| Compound | Symmetry | Functional | Remark | ΔH$_{f}$ [eV atom⁻¹] |
|---|---|---|---|---|
| BrCl$_{4}$Cs$_{2}$ITe | I4mm, #107 | LDA | doubtful: it includes the strain energy of another functional's geometry | -1.41 |
| CaLaInSn | F-43m | BEEF-vdW | - | -0.56 |
| BaO$_{6}$Sr$_{5}$ | P$\bar{6}$2m, #189 | r2SCAN+D3(BJ) | - | -2.92 |
| InIr$_{2}$W | P4/mmm, #123 | LDA | - | -0.23 |